Calculated properties

We ran optPBE-vdW on NiCo6Ag in P4/mmm (at 6 GPa) and found that its density of states within about 0.2 eV of the Fermi energy is 1.196 states/eV per atom, its spin polarisation in the vicinity of the Fermi level is -76.10 % and its largest on-site spin moment is 1.656 μ_B. We ran HSE06 on AuNiSn in P-62m (+1.6% biaxial strain in the (11-20) plane, other dimensions held) and found that its density of states within about 0.2 eV of the Fermi energy is 0.451 states/eV per atom. We ran PBEsol on InAl2 in P-3m1 (-2% biaxial strain in the (0001) plane) and found that its density of states within about 0.2 eV of the Fermi energy is 0.409 states/eV per atom, its mean Fermi speed is 12.94 10⁵ m/s and its average in-plane stress (tensile positive) is -3.148 GPa. We ran AM05 on PbAl2SnO6 in P4/mmm and found that its density of states within about 0.2 eV of the Fermi energy is 0.242 states/eV per atom. We ran r²SCAN on Zr5S4 in I4/m (+0.75% biaxial strain in the (001) plane) and found that its density of states within about 0.2 eV of the Fermi energy is 0.712 states/eV per atom, its strain energy is 1.038 meV/atom and its average in-plane stress (tensile positive) is 1.102 GPa. When Ni6CuGe in P-6m2 (+3% uniaxial strain along [1-100]) is calculated with N12, the density of states within about 0.2 eV of the Fermi energy is 1.264 states/eV per atom, the spin polarisation in the vicinity of the Fermi level is -34.49 % and the largest on-site spin moment is 0.197 μ_B. We ran LDA on Ti6CoCu in I4/mmm and found that its density of states within about 0.2 eV of the Fermi energy is 1.052 states/eV per atom. We ran optPBE-vdW on Mg5Zn3 in Cmmm and found that its density of states within about 0.2 eV of the Fermi energy is 0.366 states/eV per atom. When Ta2PdNiSi4 in Pm is calculated with SCAN+rVV10, the density of states within about 0.2 eV of the Fermi energy is 0.342 states/eV per atom. We ran AM05 on FeCoPtNi5 in Pmm2 and found that its density of states within about 0.2 eV of the Fermi energy is 1.151 states/eV per atom, its spin polarisation in the vicinity of the Fermi level is -63.49 % and its largest on-site spin moment is 2.739 μ_B. When Ca2Ni6GaC in R-3m is calculated with PBEsol, the density of states within about 0.2 eV of the Fermi energy is 0.342 states/eV per atom. We ran optB88-vdW on ScGe3 in Cmcm and found that its density of states within about 0.2 eV of the Fermi energy is 0.347 states/eV per atom. When palladium ditelluride (PdTe2) in P-3m1 (+2.25% shear strain between [0001] and [1-100]) is calculated with r²SCAN+SOC, the density of states within about 0.2 eV of the Fermi energy is 0.473 states/eV per atom, the mean Fermi speed is 5.929 10⁵ m/s, the strain energy is 0.397 meV/atom and the τ_shear is 0.248 GPa. When CaAg4P2 in Cmmm is calculated with MS-PBEl, the density of states within about 0.2 eV of the Fermi energy is 0.251 states/eV per atom. We ran WC on Ir3Au5 in P4/mmm (on the lattice of Ir3Rh5) and found that its density of states within about 0.2 eV of the Fermi energy is 1.061 states/eV per atom. We ran PBEsol on Sr2PtCoSi2 in P-4m2 (+1.6% biaxial strain in the (001) plane, other dimensions held) and found that its density of states within about 0.2 eV of the Fermi energy is 0.638 states/eV per atom and its average in-plane stress (tensile positive) is 1.665 GPa. When AgBi2 in P-3m1 (on the lattice of HgBi2) is calculated with PBEsol+D3, the density of states within about 0.2 eV of the Fermi energy is 0.666 states/eV per atom. When Y4Ir3Au in P4/mmm (+3% uniaxial strain along [100], other dimensions held) is calculated with BLYP (remark: doubtful), the density of states within about 0.2 eV of the Fermi energy is 0.494 states/eV per atom. We ran PBEsol on Ga2B3As3Sb2 in Imm2 (on the lattice of Al2B3As3Sb2) and found that its density of states within about 0.2 eV of the Fermi energy is 0.185 states/eV per atom. We ran r²SCAN on Ti4VIn3 in I4/mmm (+3% uniaxial strain along [100], other dimensions held) and found that its density of states within about 0.2 eV of the Fermi energy is 0.591 states/eV per atom, its strain energy is 9.830 meV/atom and its σ (uniaxial, tension positive) is 5.670 GPa. When Co2AuSn in P4/mmm (+1% biaxial strain in the (100) plane) is calculated with PBEsol, the density of states within about 0.2 eV of the Fermi energy is 0.820 states/eV per atom, the mean Fermi speed is 1.974 10⁵ m/s, the spin polarisation in the vicinity of the Fermi level is -65.14 %, the largest on-site spin moment is 0.673 μ_B, the strain energy is 2.571 meV/atom and the average in-plane stress (tensile positive) is 2.807 GPa. We ran LDA on YAu4Hg2 in I4/mmm and found that its density of states within about 0.2 eV of the Fermi energy is 0.396 states/eV per atom. We ran PBEsol on Zr4NbGa3 in I4/mmm and found that its density of states within about 0.2 eV of the Fermi energy is 0.377 states/eV per atom. We ran HSE06+D3(BJ) on 1T-hafnium ditelluride (+3.6% shear strain between [11-20] and [0001]) and found that its density of states within about 0.2 eV of the Fermi energy is 0.086 states/eV per atom. When Nb6GaPb in Pm-3 is calculated with MS2, the density of states within about 0.2 eV of the Fermi energy is 1.455 states/eV per atom. We ran AM05+SOC on IrNiSi in P4/nmm and found that its density of states within about 0.2 eV of the Fermi energy is 0.776 states/eV per atom. We ran SCAN+rVV10 on ZrTaRu2 in P4/mmm (+2.4% uniaxial strain along [100], other dimensions held) and found that its density of states within about 0.2 eV of the Fermi energy is 0.886 states/eV per atom, its mean Fermi speed is 3.208 10⁵ m/s, its strain energy is 13.34 meV/atom and its σ (uniaxial, tension positive) is 8.987 GPa. When ScHfZrTi5 in Amm2 is calculated with mBEEF, the density of states within about 0.2 eV of the Fermi energy is 0.801 states/eV per atom. We ran PBEsol+SOC on Ti5Ga in Cmmm and found that its density of states within about 0.2 eV of the Fermi energy is 1.251 states/eV per atom. When Hf3Ti3CoSeS in P-6 is calculated with HSE06, the density of states within about 0.2 eV of the Fermi energy is 0.386 states/eV per atom. We ran r²SCAN+D3(BJ) on AuGaSTe in P3m1 and found that its density of states within about 0.2 eV of the Fermi energy is 0.347 states/eV per atom. We ran LAK on BaIrGa2 in P6_3/mmc and found that its density of states within about 0.2 eV of the Fermi energy is 0.693 states/eV per atom.